DFT results

DFT-HSE06 run on Ti4MoCu3 (P4mm, no. 99) finished: calculated band gap = 0.00 eV
DFT-HSE06 run on PdAuIn2 (P4/mmm, no. 123), same cell size and shape as PdNiIn2 finished: calculated band gap = 0.00 eV
DFT-HSE06 run on Al4N2PAs (I-4) finished: calculated band gap = 1.93 eV
r²SCAN+D3(BJ)-ATM run on monoclinic AlNbO4 finished: calculated band gap = 4.04 eV
DFT-HSE06 run on KRbMg3GeP4 (P2, no. 3), -2.4% [001] uniaxial strain finished: calculated band gap = 1.58 eV
DFT-HSE06 run on MgZr3N4 (I4/mmm, no. 139) finished: calculated band gap = 0.00 eV
DFT-HSE06 run on Ga2Al3P2As3 (R3m, no. 160), same cell size and shape as In2Al3P2As3 finished: calculated band gap = 1.62 eV
DFT-HSE06 run on FeNiAl2 (P4/mmm, no. 123), same cell size and shape as FePdAl2 finished: calculated band gap = 0.00 eV